| formula | case | theory | remark | energy relative to AbA BaaB stacking [meV per unit cell] | interlayer spacing between the facing atomic planes [Å] |
|---|---|---|---|---|---|
| bilayer of GaSe-type Ga2SSe (Se-Ga-Ga-S from the bottom) on H-MoTe2 midway between AbA BaaB and AbA CbbC stacking | atomic planes listed from the bottom, A/B/C for anions, layers strained to share one in-plane unit cell | optB86b-vdW | not checked against measurements; sensitive to the choice of valence shells | 21.98 | 3.479 |